First-principles data

Crystal, Symmetry, Theory, p-type dopability limit above the valence band edge [eV], n-type doping limit below the CBM [eV]
ordered Ba₀.₇₅Sr₀.₂₅O, No. 221, "the study of doping limits (r2SCAN, against HSE06's band edges)", 0.34, 0.33